## orthorhombic Ge1 Si3 W2 in Amm2, V_Si⁰ (next to 3 Ge, 2 Si and 5 W), supercell size: 36 atoms, reference: pure elements
PBE results
defect formation energy: 1.9 eV

## SnO2 in I4/m, neutral Sn vacancy, 36-atom cell, O-rich
MACE-MPA-0+D3(BJ) (machine-learned potential) results
defect formation energy: 5.3 eV

## GaAl5N6 in Cm, neutral Ga-on-Al antisite (site 1 of 5), 36-atom cell, from the pure elements
PBE results
remark: doubtful: it includes the strain energy of another functional's geometry
defect formation energy: 2.1 eV

## tetragonal BaTiO₃ in P4mm, Oᵢ⁰, supercell size: 30 atoms, reference: pure elements
SevenNet-0 (machine-learned potential) results
defect formation energy: 1.5 eV

## trigonal Cd1 S1 Se1 Zn1 in P3m1, V_Cd⁰ (next to 3 S and 1 Se), supercell size: 32 atoms, reference: pure elements
SCAN results
remark: doubtful: it includes the strain energy of another functional's geometry
defect formation energy: 4.0 eV

## modified-fluorite RuO₂, Nᵢ⁰, 24-atom supercell, O-rich conditions
r2SCAN results
remark: doubtful: it includes the strain energy of another functional's geometry
defect formation energy: 5.8 eV

## TiMoN2 in P-3m1, neutral B interstitial, 36-atom cell, from the pure elements
PBEsol results
defect formation energy: 2.1 eV

## rhombohedral Al2 As1 P1 in R3m, V_Al⁰ (next to 1 As and 3 P), supercell size: 28 atoms, reference: pure elements
PET-OMat-S+D3(BJ) (machine-learned potential) results
defect formation energy: 5.0 eV